DFT results

Calculations on Cu4SnP10 (space group R3m) with DFT-r2SCAN yield a mean longitudinal polar phonon of 13 meV. Calculations on ZrSnS$_3$ (space group Pnma) with r2SCAN+rVV10 and r2SCAN yield a mean longitudinal polar phonon of 30 meV. Calculations on La3MgAlS7 (space group P63) with DFT-r2SCAN yield a mean longitudinal polar phonon of 34 meV. With DFT-r2SCAN, we obtain for K$_2$NiP$_2$ (space group Cmcm) a mean longitudinal polar phonon of 20 meV.